- amorphous gallium-zinc oxide (5:1 Ga:Zn), O atom (bonded to 4 Ga; 2.93 Å from the defect) at an O vacancy holding two H (charge +2; as one H on metal and a hydroxyl; the missing O was bonded to 3 Ga; nearest metals Ga at 1.9 Å, Ga at 2.0 Å, Ga at 2.1 Å, Zn at 3.0 Å and Ga at 3.1 Å): DFT-r2SCAN (remark: such values missed their lab check; a learned potential made the glass) C_Q (e²qQ/h) of ¹⁷O 3.10 MHz, quadrupolar asymmetry 0.73